According to r²SCAN+U, MgNi4O8 [R-3m] (gap: own, wavelength: 589, thickness: 500) has a theoretical height of the onset of absorption above the band gap of 0.75 eV, a theoretical Kane energy of the transition across the least direct gap of 0.00 eV, a refractive index at 589 nm of 3.66 and a birefringence at 589 nm of 0.996.
According to an independent-particle absorption spectrum (r²SCAN, shifted to HSE06's gap), AgZn2InTe4 [I-42m] has a theoretical height of the onset of absorption above the band gap of 0.07 eV, a birefringence at 589 nm of 0.032 and a refractive index at 589 nm of 3.26.
According to an independent-particle absorption spectrum (r²SCAN, shifted to HSE06's gap), InGa2AlO6 [Pna21] has a theoretical height of the onset of absorption above the band gap of 0.11 eV, a birefringence at 589 nm of 0.008 and a refractive index at 589 nm of 1.88.
At the an independent-particle absorption spectrum (r²SCAN, shifted to HSE06's gap) level, CdGa4Sb4Se [R3m] shows a theoretical height of the onset of absorption above the band gap of 0.23 eV, a birefringence at 589 nm of 0.256 and a refractive index at 589 nm of 4.28.